Bi5SbSe3Te3 [P3m1] by GFN1-xTB (tight binding) => polycrystalline shear modulus in the Voigt-Reuss-Hill approximation 14.05 GPa, Young's modulus (Voigt–Reuss–Hill average) 39.30 GPa, C11 85.42 GPa, C12 54.59 GPa, C13 56.25 GPa, C33 78.07 GPa
InGaAs2 [P3m1] by DFT (r2SCAN) => polycrystalline shear modulus in the Voigt-Reuss-Hill approximation 34.67 GPa, Young's modulus (Voigt–Reuss–Hill average) 87.55 GPa, C11 109.5 GPa, C12 41.42 GPa, C13 29.00 GPa, C33 135.6 GPa
trigonal BaAg2S2 [P-3m1, #164] by DFT-PBEsol => polycrystalline shear modulus in the Voigt-Reuss-Hill approximation 18.39 GPa, Young's modulus (Voigt–Reuss–Hill average) 50.23 GPa, C11 100.4 GPa, C12 41.57 GPa, C13 42.97 GPa
monoclinic Mg6TeS2Se3 [C2, #5] by PET-OMAD-S (machine-learned potential) => polycrystalline shear modulus in the Voigt-Reuss-Hill approximation 14.28 GPa, Young's modulus (Voigt–Reuss–Hill average) 38.82 GPa, ν_VRH 0.360, isotropic aggregate VP 4.607 km s⁻¹, vt (polycrystal) 2.157 km s⁻¹, Debye temperature (elastic) 244.3 K